compound, space group, system, functional, remark, result
YAlSi₂, #164, "neutral Y vacancy (V_Y), 32-site supercell", MS-B86bl, doubtful, "near-Fermi-level density of states (DOS, window half-width ≈ 0.4 eV) 0.234 states/eV per atom"
Cs2HgClBr3, Immm, -, BEEF-vdW, -, hole effective mass mh* harmonically averaged over directions 0.864 mₑ